Q: What does DFT (LDA) give for half-Heusler ScNiSb (remark: doubtful: the gap is so narrow that the bands may be inverted)?
A: The hole effective mass m$_{h}$* harmonically averaged over directions is 0.364 m₀.

Q: What does DFT-PBE give for BaHg (#221)?
A: The enthalpy of formation is -0.53 eV/atom.

Task: estimate the DFT (LDA) result for YAlN$_{2}$ (#187).
Answer: theoretical smallest valence-to-conduction band gap at the same k-point 0.553 eV

Task: estimate the DFT-r2SCAN result for ordered ZnS$_{0.5}$Se$_{0.5}$ (#156) (biaxially strained by +1.6% in the (0001) plane, cell otherwise fixed).
Answer: hole effective mass m$_{h}$* harmonically averaged over directions 0.398 m₀, strain energy per atom 5.287 meV per atom and direction-averaged in-plane stress σ$_{ip}$ (positive for tension) 2.523 GPa